First-principles data

Crystal, Symmetry, Functional, Result
KCeP4O12, P2_1/c, r2SCAN+U, nearest-neighbour P–O distance 1.49 Å; nearest-neighbour Ce–O distance 2.45 Å; nearest-neighbour K–O distance 2.67 Å
Ag-In-Ga compound Ag8InGa4, C2/m, DFT-r2SCAN, nearest-neighbour Ag–Ga distance 2.83 Å; nearest-neighbour Ag–In distance 2.92 Å